1. bare monoclinic HfO2(-111), surface O atom (bonded to 2 Hf, and to Ti of the adsorbate; 0.2 Å above the adsorbate-free surface's top heavy atom) beside reacted TiI4 (split into I3Ti (on Hf and O) and I (on Hf)), coverage 0.76 per nm²: r2SCAN ΔSCF on r2SCAN+rVV10 geometries (remark: its lab check passed, but had no case like this; other products may be lower) O 1s core-level binding energy (CLBE, from the surface's pre-adsorption vacuum level, aligned to one measured peak) 536.15 eV, O 1s chemical shift referenced to the substrate's own O 1s line 0.66 eV, initial-state part of BE(O 1s) − BE(substrate O 1s) 0.94 eV, O 1s core-level shift from the substrate line (final-state part only) -0.28 eV